formula & space group & theory & calculated minimum vertical band gap [eV] \\
\hline
TaZrScO$_6$ & P4$_2$nm & HSE06 & 4.694 \\